| Formula | Symmetry | Case | Method | Remark | ΔEf [eV] |
|---|---|---|---|---|---|
| MnY₂S₄ | Cmc2₁, No. 36 | neutral point defect Vac_S (site 3 of 4), 28-atom cell, from the pure elements | DFT-HSE06 | not the ground state; doubtful: it includes the strain energy of another functional's geometry | 4.60 |
| Cu₄FeS₄ | I4̄2m, No. 121 | neutral point defect Vac_Fe, 36-atom cell, from the pure elements | SevenNet-0 (machine-learned potential) | - | 1.06 |
| K2SiAs2 | Ibam | neutral H interstitial, 30-atom cell, from the pure elements | DFT-HSE06 | doubtful: it includes the strain energy of another functional's geometry | 1.55 |
| ZnZr₂Si | Amm2, No. 38 | neutral point defect Vac_Zr (next to 3 Si and 4 Zn), 28-atom cell, from the pure elements | r2SCAN+rVV10 | - | 3.98 |
| YScRhPt | P4mm | neutral Pt vacancy, 32-atom cell, from the pure elements | SevenNet-0 (machine-learned potential) | - | 2.35 |
| Ge₆SSeTe₄ | P1, No. 1 | neutral point defect Vac_Te (site 1 of 4), 24-atom cell, from the pure elements | DFT-PBEsol | - | 2.08 |
| WNb₂TaP₄ | Pmm2, No. 25 | neutral point defect Vac_Nb (site 1 of 2), 32-atom cell, from the pure elements | DFT-HSE06 | doubtful: it includes the strain energy of another functional's geometry | 4.40 |
| Ni₃Pt₃Fe₂ | I4₁22, No. 98 | neutral point defect Fe_Pt (next to 4 Fe, 4 Ni and 4 Pt), 32-atom cell, from the pure elements | DFT-HSE06 | doubtful: it includes the strain energy of another functional's geometry | 0.35 |
| Al₃GaP₄ | Amm2, No. 38 | neutral point defect Vac_P (next to 4 Al), 32-atom cell, from the pure elements | vdW-DF | doubtful: it includes the strain energy of another functional's geometry | 4.04 |
| ScNi4Au | F-43m | neutral Au-on-Ni antisite, 24-atom cell, from the pure elements | DFT-r2SCAN | - | 0.23 |
| Ni₂CoMo | I4/mmm, No. 139 | neutral point defect Co_Ni, 36-atom cell, from the pure elements | DFT-HSE06 | doubtful: it includes the strain energy of another functional's geometry | 0.98 |
| Ti₂ZrBa₃O₉ | P3̄m1, No. 164 | neutral point defect Zr_Ba (site 2 of 2), 30-atom cell, from the pure elements | PET-OMat-S (machine-learned potential) | doubtful: the cell's symmetry or starting geometry may have kept it from a lower structure | 3.98 |
| Cd7HgS7Se | Cm | neutral Cd interstitial, 32-atom cell, from the pure elements | DFT-HSE06 | doubtful: it includes the strain energy of another functional's geometry | 1.21 |
| CuAuMg₄ | I422, No. 97 | neutral point defect Mg_Cu, 48-atom cell, from the pure elements | PET-MAD-S 1.6 (machine-learned potential) | - | 0.54 |
| Al₇Ag | R3̄m, No. 166 | neutral point defect Alᵢ, 32-atom cell, Ag-rich | DFT-r2SCAN | doubtful | 3.86 |
| Sr2Rh4InAs3 | P-4m2 | neutral Rh vacancy (site 2 of 3), 30-atom cell, from the pure elements | OFR2 | doubtful: it includes the strain energy of another functional's geometry | 1.17 |
| CuPt-ordered Ga₂PAs | R3m, No. 160 | neutral point defect Liᵢ, 28-atom cell, from the pure elements | DFT-PBEsol | - | 0.41 |
| ScRbTe₂ | P6₃/mmc, No. 194 | neutral point defect Vac_Sc, 32-atom cell, from the pure elements | TM | doubtful: it includes the strain energy of another functional's geometry | 5.64 |
| Y2CrMnO6 | P21/c | neutral Cr-on-Y antisite, 40-atom cell, from the pure elements | DFT-HSE06 | not the ground state; doubtful: it includes the strain energy of another functional's geometry | 5.20 |
| AuPdTi₆ | Pm3̄, No. 200 | neutral point defect Vac_Ti, 32-atom cell, from the pure elements | PET-MAD-S 1.6 (machine-learned potential) | - | 2.39 |
| Ga₂Mn₂S₅ | P3̄m1, No. 164 | neutral point defect Vac_Ga, 36-atom cell, from the pure elements | r2SCAN+rVV10 | not the ground state | 2.54 |
| YPtAu2 | I-4m2 | neutral Au vacancy (site 2 of 2), 36-atom cell, from the pure elements | DFT-r2SCAN | - | 1.09 |
| rock-salt NpN | - | neutral point defect Vac_Np, 32-atom cell, N-rich | PBEsol+D4 | - | 1.72 |
| TiHfSr₂O₆ | C2/m, No. 12 | neutral point defect Hf_Sr, 30-atom cell, from the pure elements | DFT-r2SCAN | - | 2.50 |
| Y2PtCu4Ga3 | P-4m2 | neutral Ga-on-Y antisite, 30-atom cell, from the pure elements | BEEF-vdW | doubtful: it includes the strain energy of another functional's geometry | 2.66 |
| HfCo2Al | Fm-3m | neutral Co vacancy, 32-atom cell, from the pure elements | r2SCAN+rVV10 | doubtful | 1.26 |
| RhNbP | Pnma, No. 62 | neutral point defect P_Nb, 24-atom cell, from the pure elements | optPBE-vdW | doubtful: it includes the strain energy of another functional's geometry | 2.17 |
| SnCd₂O₄ | Pbam, No. 55 | neutral point defect Tiᵢ, 28-atom cell, from the pure elements | BLYP | doubtful: it includes the strain energy of another functional's geometry | 2.83 |
| Pd₅PtLa₂ | Pbam, No. 55 | neutral point defect La_Pd (site 3 of 3), 32-atom cell, from the pure elements | DFT-PBEsol | - | 1.02 |
| Rb₂Te₅ | C2/m, No. 12 | neutral point defect Vac_Te (3-fold site), 28-atom cell, Rb-rich | DFT-r2SCAN | - | -0.30 |
| Sn₃Cu₂AuNi₆ | I4/mmm, No. 139 | neutral point defect Vac_Ni (8-fold site), 24-atom cell, from the pure elements | DFT-HSE06 | doubtful: it includes the strain energy of another functional's geometry | 0.38 |
| Zr₃S₂Se₃Te | - | neutral point defect Vac_Zr (next to 4 S and 2 Se) in a sheet, 27-atom cell, from the pure elements | DFT-HSE06 | - | 6.38 |